Simulation summary

Within PET-OMat-S (machine-learned potential), PdFe2 (space group P-3m1) is found to have a frequency of the lowest Γ-point optical mode (negative values denote imaginary frequencies) of -34.55 cm^-1.
Within SevenNet-0 (machine-learned potential), Cd3Sc2SiO8 (space group Cm) is found to have a frequency of the lowest Γ-point optical mode (negative values denote imaginary frequencies) of -322.1 cm^-1.
Within PBEsol, Al2S3 (space group R-3c) is found to have a frequency of the lowest Γ-point optical mode (negative values denote imaginary frequencies) of 166.4 cm^-1.
Within LDA, rock-salt zirconium mononitride (space group Fm-3m, no. 225) (ε_biax = -1.5% in the (001) plane) is found to have a frequency of the lowest Γ-point optical mode (negative values denote imaginary frequencies) of 497.9 cm^-1.
Pd2Si (dipalladium silicide) (space group Fm-3m, no. 225) was studied in PBE, where its frequency of the lowest Γ-point optical mode (negative values denote imaginary frequencies) equals 181.1 cm^-1.
A two-dimensional crystal of Bi2S3 (bismuth trisulfide) was studied in SevenNet-0 (machine-learned potential), where its frequency of the lowest Γ-point optical mode (negative values denote imaginary frequencies) equals 29.30 cm^-1.
Within LDA, AlGaIn2Sb4 (space group R3m, no. 160) is found to have a frequency of the lowest Γ-point optical mode (negative values denote imaginary frequencies) of 30.03 cm^-1.
TiW (space group Cmmm) (+1.2% shear strain between [010] and [100]) was studied in PET-MAD-S 1.6 (machine-learned potential), where its frequency of the lowest Γ-point optical mode (negative values denote imaginary frequencies) equals 142.6 cm^-1.
Within MACE-MPA-0 (machine-learned potential), CoCuW (space group P3112, no. 151) is found to have a frequency of the lowest Γ-point optical mode (negative values denote imaginary frequencies) of 57.14 cm^-1.
Al2CoNi (space group P4/mmm, no. 123) (at 1.5 GPa) was studied in PBE, where its frequency of the lowest Γ-point optical mode (negative values denote imaginary frequencies) equals 188.6 cm^-1.
Within revTPSS, InBN2 (space group P-4m2) is found to have a frequency of the lowest Γ-point optical mode (negative values denote imaginary frequencies) of 231.0 cm^-1.
β-gallium(II) selenide (space group P63/mmc, no. 194) (ε_biax = -2.25% in the (0001) plane) was studied in r2SCAN+D3(BJ), where its frequency of the lowest Γ-point optical mode (negative values denote imaginary frequencies) equals 18.90 cm^-1.